Computed values

1. GePdSe (space group Pca2₁, no. 29): DFT-r2SCAN electrons per atom (filled shells, Se 4p) 4.4, band centre from the Fermi level (filled shells, Se 4p) -3.33 eV